{"compound": "bare W(110) versus amorphous Si3N4 with 4.3 NH2 and 4.3 NH per nm²", "system": "initial uptake of Mo(C6H6)2 after the inhibitor acetic acid (100 Pa; a full layer wherever it stays), precursor at 10 Pa", "method": "transition-state theory on r²SCAN+rVV10 (no better than guessing on published processes)", "remark": "this method missed its lab check on sticking probabilities; first steps on ideal surfaces, not a film's selectivity; one patch of a glass that a learned potential made; the limits are for a further step that takes 1 s or no time; the slab has a lower form; this approach missed its lab check on selectivity; uptake on Si3N4 is rough; uptake on W(110) is rough", "lower limit of log10 of the uptake rate on W(110) over that on Si3N4 (150 °C)": -21.7, "upper limit of log10 of the uptake rate on W(110) over that on Si3N4 (150 °C)": -11.8}